First-principles data

compound  space group  theory  shear sound speed (polycrystalline) [km/s]  θD from elastic constants [K]
Mg4TeSSe2  I-42m  PET-MAD-S 1.6 (machine-learned potential)  2.346  261.0
Li4Zn4As3P  P-43m  PET-OMat-S (machine-learned potential)  3.371  428.9
Zn3CdTe3Se  R3m  PET-OMAD-S (machine-learned potential)  1.907  209.3
Sc3In2GaN6  C2  PET-OMat-S+D3(BJ) (machine-learned potential)  4.230  620.3
Sn3PbGe4Si4  Cm  MACE-MPA-0 (machine-learned potential)  2.137  239.8
Al4P2AsSb  Pmm2  GFN1-xTB (tight binding)  2.870  340.5
Sn2SiGeO8  Pmmm  DFT-PBEsol  4.142  628.0
Pd3Pt3Si2Ge  Pm  PET-OMat-S (machine-learned potential)  2.002  272.5
NbV2C3  Immm  PET-MAD-S 1.6 (machine-learned potential)  4.717  728.1
MgZnIn4S8  F-43m  DFT-PBE  2.465  290.9
Ta3Nb3PN5  C2  PET-OMat-S (machine-learned potential)  3.958  573.1
CsRbZrCl6  F-43m  PET-OMat-S (machine-learned potential)  1.085  113.2
Al3GaAs4  P-43m  DFT-PBE  3.178  366.1
CaZn4Pd  Cmmm  PET-OMat-S (machine-learned potential)  2.321  295.3
Si4Ge3C  P-43m  PET-OMat-S (machine-learned potential)  3.625  454.3
Al3InO6  Pc  MACE-MPA-0+D3(BJ) (machine-learned potential)  4.705  743.1
LaSiGeTaO8  I-4m2  DFT-PBEsol  3.441  499.9
Cd4Te3Se  P-43m  DFT-PBEsol  1.573  164.8
In6SbAs2P3  P31m  GFN1-xTB (tight binding)  1.841  203.1
ZnHg8S3Te6  P31m  PET-OMat-S (machine-learned potential)  1.400  146.3
Fe4CoNi3Al8  Pm-3m  PET-OMat-S (machine-learned potential)  4.253  617.9
MoWPt4NiSi5  Pm  SevenNet-l3i5 (machine-learned potential)  1.997  273.2
Si3Ge2Sn  Imm2  DFT-PBEsol  3.403  394.3
La4MgZn3  Im-3m  PET-MAD-S 1.6 (machine-learned potential)  1.555  172.2